Calculated properties

compound & system & theory & remark & result \\
\hline
cubic La$_2$O$_3$ & interstitial nitrogen atom, at the chemical-potential limit giving the lowest formation energy, Δμ(N) = -1.03 eV (elemental reference) & r2SCAN with HSE06 band edges & a lower state may be missing; not checked against measurements & defect formation energy at the valence band maximum (q = -3) 12.93 eV; defect formation energy at mid-gap 4.25 eV \\
yttrium aluminum garnet (Al$_5$O$_{12}$Y$_3$) & arsenic-for-oxygen substitution, optimal growth conditions for doping, As at 0 eV and O at -4.3 eV on a chemical-potential scale where the pure elements are 0 & r2SCAN with HSE06 band edges & an unsure finite-size correction; not checked against measurements & defect formation energy at the valence band maximum (q = +7) -8.04 eV \\